zinc-blende AlSb, under uniaxial strain of -1% in the [111] direction by DFT-LDA → energy relative to the unstrained cell 0.845 meV/atom, uniaxial stress, positive in tension -0.950 GPa
Hf-Ru compound Hf2Ru (P-3m1) by PBEsol+SOC → calculated band gap 0.00 eV
yttrium scandium indium nitride (YSc2InN4) (Pmm2), (010) biaxial strain, ε = -2% by DFT (PBEsol) → volume 12.0 Å³ per atom
BaPt2 (Fd-3m) by r2SCAN meta-GGA → volume 21.3 Å³ per atom
Zr-Nb-Ir compound Zr3Nb3Ir2 (R32), with the lattice vectors of Ti3Nb3Ir2 by r2SCAN meta-GGA → density of states within about 0.2 eV of the Fermi level 0.700 states/eV per atom
ZnGa2SiN4 (I-42m) by r2SCAN meta-GGA (remark: without LO-TO splitting) → top optical phonon 813 cm⁻¹
sodium lanthanum tantalum sulfide (NaLa2TaS6) (P21/c) by DFT (PBEsol) → volume 22.2 Å³ per atom
niobium silicide (NbSi) (P213) by HSE06 hybrid DFT (remark: doubtful: it includes the strain energy of another functional's geometry) → energy relative to the Cmcm structure 102.2 meV/atom
TiNbW2N4 (Pmm2) by PBEsol+DMFT → largest lasting moment of a d shell in the paramagnet 0.081 μB, largest instantaneous moment of a d shell 1.571 μB, mass enhancement of the quasiparticles 1.036
Mg2Ag6B (Fm-3m) by DFT (PBEsol) → resistivity at 300 K 16.2 μΩ cm
B2NP (P-4m2) by DD-RSH-CAM → calculated smallest direct gap 2.252 eV
calcium nickel boride (CaNi2B2) (C2/c) by DFT-LDA → calculated band gap 0.00 eV